Within DFT-r2SCAN, BaLa2Ru (R3m) is found to have a ΔEf of -0.17 eV atom⁻¹.